Calculated properties

NiRuSc<sub>2</sub> (space group P4/mmm) / vdW-DF3-opt2 (remark: without LO-TO splitting) / highest phonon wavenumber at q = 0 (without LO–TO splitting): 318 1/cm
GaSnRbF<sub>6</sub> (space group P1) / PET-MAD-S 1.6 (machine-learned potential) (remark: doubtful; without LO-TO splitting) / highest phonon wavenumber at q = 0 (without LO–TO splitting): 567 1/cm
Al<sub>2</sub>In<sub>3</sub>P<sub>2</sub>Sb<sub>3</sub> (space group R3m) / PET-OMat-S (machine-learned potential) (remark: without LO-TO splitting) / highest phonon wavenumber at q = 0 (without LO–TO splitting): 398 1/cm
Ga3AlPAs3 (space group R3m), +2.4% biaxial strain in the (11-20) plane / DFT (PBEsol) (remark: without LO-TO splitting) / highest phonon wavenumber at q = 0 (without LO–TO splitting): 358 1/cm
CoSiN<sub>2</sub> (space group P6<sub>3</sub>/mmc) / HSE06 hybrid DFT (remark: without LO-TO splitting) / highest phonon wavenumber at q = 0 (without LO–TO splitting): 986 1/cm
NbHfC<sub>2</sub> (space group P-6m2) / HISS (remark: without LO-TO splitting) / highest phonon wavenumber at q = 0 (without LO–TO splitting): 719 1/cm
Al<sub>8</sub>La<sub>3</sub>Ca (space group P3m1) / PET-MAD-S 1.6 (machine-learned potential) (remark: without LO-TO splitting) / highest phonon wavenumber at q = 0 (without LO–TO splitting): 264 1/cm
Hf5BN4 (space group I4/m) / PET-OMAD-S (machine-learned potential) (remark: without LO-TO splitting) / highest phonon wavenumber at q = 0 (without LO–TO splitting): 671 1/cm